Calculated properties

According to DFT (LDA), polar orthorhombic (Pca21) HfO2 with Sc on 12.5% of the cation sites and Mo on 6.25% of the cation sites (stress-free, one quasi-random Hf26Sc4Mo2O64 cell, uniform polarization reversal through the tetragonal structure) (remark: not checked against measurements; the tetragonal structure is distorted) has an energy barrier for polarization reversal of 55.7 meV per formula unit, an energy offset of the reversed-polarization state from the starting state, without dopant migration of 1.0 meV per formula unit and a switched charge density along c divided by two (Ps) of 54.5 μC cm⁻². According to harmonic transition-state theory on optB88-vdW//rev-vdW-DF2, MoN(CO)2* dissociation to Mo(CO)2* and N* on β-Mo2N(001) (Mo/N termination) (remark: the same calculation in rev-vdW-DF2 missed its lab check on barriers; the surface itself rearranges) has a log10 of the site-normalized backward rate constant in s⁻¹ at unit coverages, 300 °C of 2.7. At the DD-PBE0 on HSE06 geometries level, a pair made of a nitrogen vacancy and sulfur on the nitrogen site in zinc-blende BN (charge +1, spin 1/2, about Cs symmetry, nucleus: S with 4 B at 1.79 to 1.87 Å, part of the defect, 2.95 Å from the atom with the most spin) (remark: a lower, rearranged state exists) shows a ³³S NQCC of -3.93 MHz and a ∫(ρ↑ − ρ↓) dV over the atom's Voronoi cell of 0.017 electrons. At the HSE06 on r2SCAN geometries level, an O atom (bonded to 1 In and 3 Zn; 3.00 Å from the defect) at interstitial H (charge +1; as a hydroxyl; nearest metals Zn at 2.2 Å, Zn at 2.3 Å, Zn at 2.4 Å, Zn at 2.5 Å and Zn at 2.6 Å) in amorphous InZnO_x (In/Zn = 1/5) (remark: such values missed their lab check; a learned potential made the glass) shows a C_Q (e²qQ/h) of ¹⁷O of -3.75 MHz. At the DFT-r2SCAN level, an O atom (bonded to 1 In and 3 Zn; 2.54 Å from the defect) at an O vacancy holding two H (charge 0; as two H on metals; the missing O was bonded to 2 In and 2 Zn; nearest metals In at 2.0 Å, Zn at 2.0 Å, Zn at 2.2 Å, In at 2.7 Å and Ga at 3.3 Å) in amorphous InGaZnO4 (cooled at 3 K/ps) (remark: not checked against measurements; a learned potential made the glass; with the core hole its sign may differ) shows an O 1s XPS binding energy shift (initial-state approximation) referenced to the mean of all O sites in the defect-free film of -0.03 eV and an initial-state O 1s core-level shift (CLS) from the same atom's binding energy in the pristine structure of 0.31 eV. According to DFT-HSE06, magnesium on the germanium site in α-quartz GeO2 [#152] (minimum-energy configuration at every charge state) (remark: a doubtful state; the supercell may bias an open shell's anisotropy; not checked against measurements) has a defect level E(0/-1) − Ev, hydrostatic strain with ΔV/V₀ = -1.5% of 2.369 eV, a defect level E(0/-1) − Ev, hydrostatic strain with ΔV/V₀ = +1.5% of 2.250 eV, a (0/-1) charge transition level above the VBM at -2% biaxial strain in the (001) plane of 2.539 eV, a (0/-1) charge transition level above the VBM at +2% biaxial strain in the (001) plane of 2.040 eV, a thermodynamic transition level (0/-1) relative to the valence band maximum, uniaxial stress along [100] giving -1% strain, energetically preferred orientation of 2.431 eV and a thermodynamic transition level (0/-1) relative to the valence band maximum, uniaxial stress along [100] giving +1% strain, energetically preferred orientation of 2.332 eV. According to r2SCAN+rVV10, palladium on the germanium site in triclinic ordered GeSe0.25S0.75 [#2] (ordered alloy, host site 2i (neighbors: 2 × S, 1 × Se, ⟨d⟩ = 2.48 Å)) (remark: the spin is unsure) has an unpaired electron count at charge 0 of 0.0, an unpaired electron count at charge -1 of 1, an unpaired electron count at charge -2 of 0.0 and a μ_Pd in the PAW sphere at defect charge state q = -1 of 0.38 Bohr magnetons. At the rev-vdW-DF2 level, SiFN(CH3)2 adsorbed on the Si-terminated HfSi(210) surface (b < c < a) shows a nearest-neighbour N_ads–Hf_surf distance of 2.35 angstrom, a shortest Si_ads–Si_surf distance of 2.44 angstrom, a nearest-neighbour Si_ads–Hf_surf distance of 2.61 angstrom, a C–N bond distance in the adsorbate of 1.49 angstrom, a N–Si bond distance in the adsorbate of 1.85 angstrom and a Si–F bond distance in the adsorbate of 1.64 angstrom. According to r2SCAN-D4/SMD//B3LYP-D4, the aqueous cleavage of the Si-Ge bond of Si(GeH3)2(OH)-GeH3 (a cluster model of SiGe) by HF2⁻ with NH4⁺ (3 further explicit waters, etchant at 1 mol/L, its parts already together, associative path) (remark: this method missed its lab check) has a complexation free energy at 25 °C (reactant complex minus separated reactants) of 14.7 kJ mol⁻¹, a Gibbs free energy change at 25 °C from the separated reactants to transition state 1 (Si-F bond-forming step) of 54.2 kJ mol⁻¹, a ΔG(INT1, adduct) at 25 °C relative to separated reactants of 38.4 kJ mol⁻¹, a G(INT2) − G(separated reactants) at 25 °C (bond broken, new group on the center) of 44.5 kJ mol⁻¹, a free energy of the third transition state (2 hydrogen transfers) relative to the isolated reactants at 25 °C of 40.1 kJ mol⁻¹ and a G_rel of the product complex (25 °C, reference: infinitely separated reactants) of -63.2 kJ mol⁻¹. According to LAK on r2SCAN geometries, GaSb:Sc (F-43m, N_Sc = 5.5×10²⁰ cm⁻³, 3.12% of Ga sites) (periodic dopant array, charge state q = 0, cell fixed to the undoped r2SCAN+rVV10 lattice, no SOC) (remark: not checked against measurements) has an electron–dopant coupling strength (RMS matrix element × cell volume, Δk = 0.89 Å⁻¹, 0.14 eV from the CB edge) of 66 eV Å³. At the r2SCAN-D4//ωB97X-D3(BJ) level, the ligand-exchange pathway from SnHCl3 + AlH3 to SnH2Cl2 + AlH2Cl in the gas phase (remark: not checked against measurements) shows a reaction enthalpy ΔHr (298 K) of -86.8 kJ mol⁻¹. At the rev-vdW-DF2 level, an ordered monolayer of the carboxylic acid C12H25NO2 (R-COOH → RCOO* + H*, R = 11-aminoundecyl, H* on a surface anion) on α-Al2O3 (surface orientation (0001), no adsorbates) (molecular coverage 3.41 nm⁻², 2 per periodic cell) (remark: this kind of calculation missed its lab check) shows a molecular layer thickness, taken as the vertical distance from the uncoated surface's top atom to the layer's top atom, H not counted of 11.8 angstrom. At the r2SCAN+rVV10 level, a wurtzite Al0.67Sc0.33N(0001) film sandwiched between two Pt(111) electrodes under short-circuit boundary conditions (8 cation planes thick, ordered alloy with zigzag chains of the rarer cation, fcc Pt strained to fit the film, abrupt single-domain model, with Ga in place of all the outermost cations at its top interface, at the top electrode) (remark: this method missed its lab check; includes any change in the interface's bonding) shows an n-type SBH difference between polarization states (away from minus toward the electrode) of -0.66 eV and a λ_eff of -0.026 angstrom. At the PBEsol on r2SCAN geometries level, Pd migration by the vacancy mechanism in V2AlC [P63/mmc] (on Al's site, paired with a vacancy of Al) (remark: the same calculation in r2SCAN missed its lab check) shows an activation energy of diffusion at a fixed vacancy concentration of 1.02 eV. According to r2SCAN+rVV10, the reaction N-H* + NiCp2 → N-Ni(C5H5)* + CpH (first ligand exchange) on (0001) surface of β-Si3N4 covered by 6.0 NH2 and 6.0 NH per nm² (cell cross-section 1.50 nm² parallel to the surface) (remark: a second program differs on some of this step's energies) has a Ni-N internuclear distance across the new bond in the optimized product structure of 1.79 angstrom. According to DFT-HSE06, lithium on the gallium site in gallium phosphide GaP (charge -1, spin 1/2, about C3v symmetry, nucleus: Ga with 4 P at 2.36 to 2.37 Å, 4.39 Å from the atom with the most spin, mean of 3 alike) has a ∫(ρ↑ − ρ↓) dV over the atom's Voronoi cell of -0.002 electrons, a local s-channel spin population (PAW-sphere projection) of -0.001 electrons, a PAW-sphere p spin population of the atom of -0.002 electrons and a d-orbital spin population in the atom's PAW sphere of 0.002 electrons. According to DD-PBE0 on HSE06 geometries, a pair made of an interstitial copper atom and aluminum on the hafnium site in monoclinic HfO2 (charge +3, spin 1/2, about C1 symmetry, nucleus: Hf with 7 O at 2.02 to 2.21 Å, 2.18 Å from the atom with the most spin) has a ∫(ρ↑ − ρ↓) dV over the atom's Voronoi cell of -0.011 electrons. According to LAK on r2SCAN geometries, an O atom (bonded to 3 In and 1 Zn; 2.43 Å from the defect) at an O vacancy with one H 4.2 Å away (charge +1; as H on metal; the missing O was bonded to 3 In and 1 Zn; the metals nearest to the vacant site are In at 2.0 Å, In at 2.3 Å, In at 2.5 Å, Zn at 2.6 Å and Zn at 2.6 Å) in amorphous InZnO_x (In/Zn = 1/1) (remark: such values missed their lab check; a learned potential made the glass) has a C_Q (e²qQ/h) of ¹⁷O of -2.48 MHz. At the HISS level, an O vacancy with added H and F near the interface of orthorhombic Hf0.5Zr0.5O2(100) on amorphous SiO2 (0.7 Å from interface 1, on the orthorhombic Hf0.5Zr0.5O2 side) (remark: one site in one model; a metastable level in HSE06; the same calculation in HSE06 missed its lab check) shows an ε(+2/+1) − E_VBM (orthorhombic Hf0.5Zr0.5O2) of 6.00 eV and an ε(-1/-2) − E_VBM (orthorhombic Hf0.5Zr0.5O2) of 6.00 eV. At the PBEsol ΔSCF on r2SCAN+rVV10 geometries level, an F atom (bonded to C; one of 3 alike) of intact adsorbed CF3 on Ru(0001) slab with an ordered (2×2) overlayer of O adatoms in threefold hcp positions (¼ monolayer) (adsorbed at an areal density of 0.99/nm²) (remark: not checked against measurements) shows a BE(F 1s) + Φ(adsorbate-free surface) − BE(F 1s, F bonded to H in HF gas) of -3.43 eV. At the r2SCAN with HSE06 band edges level, selenium on the fluorine site in alpha-AlF3 [#167] (remark: this method missed its lab check) shows a lower limit of the stable charge states of -1 e. At the r2SCAN with HSE06 band edges level, nickel on the dysprosium site in cubic Dy2O3 (at the 8a Wyckoff position, CN = 6 (O), d_avg = 2.28 Å, growth conditions most favourable for incorporation, Δμ(Ni) = -1.39 eV, Δμ(Dy) = -7.83 eV, zero = pure element) (remark: the guest's 4f shell is frozen; not checked against measurements) shows a charge-state +1 formation energy (EF at the VB maximum) of 0.59 eV, a charge-state 0 formation energy (EF at the VB maximum) of 2.22 eV, a charge-state -1 formation energy (EF at the VB maximum) of 4.09 eV, a charge-state -2 formation energy (EF at the VB maximum) of 8.81 eV, a charge-state -3 formation energy (EF at the VB maximum) of 13.91 eV and an energy of defect formation with the Fermi level at the gap centre of 1.36 eV. At the r2SCAN+rVV10 level, tetragonal (P42/nmc) Hf0.5Zr0.5O2 with Al on 6.25% of the cation sites and Ta on 6.25% of the cation sites (clamped to the polar phase's (001) plane at 0% biaxial strain, in its own lowest orientation, one quasi-random Hf14Zr14Al2Ta2O64 cell) (remark: the tetragonal cell is distorted, and is tetragonal only on average) shows a CN_eff(Al) of 4.0, a mean bond distance of Al to its bonded neighbours of 1.802 angstrom, a CN_eff(Hf) of 6.3, a mean bond distance of Hf to its bonded neighbours of 2.118 angstrom, a CN_eff(Zr) of 6.3 and a mean bond distance of Zr to its bonded neighbours of 2.130 angstrom. At the DFT-r2SCAN level, interstitial C at the coincidence interface of Si-terminated NiSi2(111) with N-terminated TiN(111) (one solute atom per 0.88 nm², matched at 7:12 surface cells, rotated by 10.9°, TiN strained by -2.8% and -2.8%) (remark: this method missed its lab check; an idealized interface, with no sites tried inside the TiN; the conductor would break within itself first; the fracture surfaces are metastable) shows a Rice-Wang change in work of separation per solute atom, solute on the TiN fracture surface (negative if embrittling) of -1.04 eV and a change in Griffith work of interfacial separation due to the solute, per unit area, solute on the TiN free surface after cleavage of -0.19 J/m2.